Computed values

[PBEsol] I6 In1 Tl5, sheet (remark: doubtful: it includes the strain energy of another functional's geometry): E_mix (reference: InI and TlI sheets of the same type) = 0.461 meV/atom
[PBEsol] I3 In2 Tl1, sheet (remark: doubtful: it includes the strain energy of another functional's geometry): E_mix (reference: InI and TlI sheets of the same type) = 0.602 meV/atom